First-principles data

LAK on r2SCAN geometries predicts that an O atom (bonded to 1 In, 1 Ga and 2 Zn at 1.91 to 2.14 Å) in amorphous InGaZnO4 with a low mass density of 4.75 g cm⁻³ (sample 2, generated by quenching, no defect introduced) (remark: such values missed their lab check; a learned potential made the glass; the sign means little, as η is near 1) has a ¹⁷O quadrupole coupling constant (C_Q) of -1.30 MHz.